Compound  Symmetry  System  Theory  Remark  log10 of the F tracer diffusion coefficient (or its upper bound) at 600 K with 2% F vacancies, from MD with a universal interatomic potential [cm²/s]  log₁₀ of the MD-simulated 600 K F ionic conductivity σ (F vacancy fraction 2%, universal MLIP, may be an upper limit) [S/cm]
CsBaF$_{3}$ (cesium barium fluoride)  R3c  element: F, temperature: 600, vacancies: 2  PET-MAD, by classical dynamics  an upper limit  -6.53  -1.42